Simulation summary

crystal & symmetry & case & functional & remark & result \\
\hline
magnesium metastannate & R3m, no. 160 & - & GGA-PBE & - & effective mass of electrons 0.19 m_0 \\
AlGaInAs$_{3}$ & Imm2, no. 44 & - & r²SCAN & - & effective mass of electrons 0.07 m_0 \\
Al$_{5}$Cu$_{2}$Ag$_{2}$Rh & Cm, no. 8 & - & SevenNet-l3i5 (machine-learned potential) & - & heat of formation -0.29 eV/atom \\
KPb2PI2 & P-6m2 & at 2 GPa & GGA-PBEsol & doubtful: the gap is so narrow that the bands may be crossed or inverted & calculated bandgap energy 0.03 eV \\